Calculated properties

| Crystal | System | Method | Remark | Result |
|---|---|---|---|---|
| reaction Ir(CH2CHCH2)* → Ir(CH2CHCH)* + H* on Si-terminated IrSi(011) (axes b < a < c) precovered with 15.3 Si per nm² | slab area 1.57 × 10⁻¹⁴ cm² per cell | rev-vdW-DF2 | this method missed its lab check on clean surfaces' barriers; the surface itself rearranges; the layer is metastable | Ea,rev (from separately adsorbed products) 2.08 eV |
| HCl* → Cl* + H* on Si-terminated TaSi2(10-12) with 5.2 Cl/nm² preadsorbed | slab area 1.53 × 10⁻¹⁴ cm² per cell | optB88-vdW//rev-vdW-DF2 | not checked against measurements | energy change of the surface reaction, each species adsorbed on its own -1.24 eV |
| a-InZnO (In:Zn = 2:1) | In atom (bonded to 5 O; 3.63 Å from the defect) at an O vacancy (charge +2; the missing O was bonded to 4 In and 1 Zn; nearest metals In at 2.3 Å, In at 2.3 Å, Zn at 2.4 Å, In at 2.4 Å and In at 2.5 Å) | r²SCAN | such values missed their lab check, which had only other elements; a learned potential made the glass | ¹¹⁵In quadrupolar coupling constant C_Q 224 MHz; asymmetry parameter of the nuclear quadrupole interaction 0.48 |
| gaseous SiF2 | name: silicon difluoride | G0W0@ωB97X-D3(BJ)//ωB97X-D3(BJ) | - | electron binding energy of occupied level 1, numbered downward from the highest with degenerate levels taken together 11.2 eV; electron binding energy of occupied level 2, numbered downward from the highest with degenerate levels taken together 15.5 eV; electron binding energy of occupied level 3, numbered downward from the highest with degenerate levels taken together 15.9 eV; electron binding energy of occupied level 4, numbered downward from the highest with degenerate levels taken together 16.8 eV; electron binding energy of occupied level 5, numbered downward from the highest with degenerate levels taken together 17.7 eV; electron binding energy of occupied level 6, numbered downward from the highest with degenerate levels taken together 19.6 eV |